{"compound": "bare W(110) versus amorphous Si3N4 with 4.3 NH2 and 4.3 NH per nm²", "system": "initial uptake of (cyclopentadienyl)trimethoxohafnium after the inhibitor aniline (100 Pa; a full layer wherever it stays), precursor at 10 Pa", "method": "transition-state theory on optB88-vdW//r²SCAN+rVV10 (no better than guessing on published processes)", "remark": "r2SCAN+rVV10 missed its lab check on sticking probabilities; first steps on ideal surfaces, not a film's selectivity; one patch of a glass that a learned potential made; the slab has a lower form; this approach missed its lab check on selectivity; uptake on W(110) is rough", "decadic logarithm of the uptake rate ratio r(W(110))/r(Si3N4) at 150 °C": -0.6, "decadic logarithm of the uptake rate ratio r(W(110))/r(Si3N4) at 250 °C": -1.5, "decadic logarithm of the uptake rate ratio r(W(110))/r(Si3N4) at 350 °C": -1.7}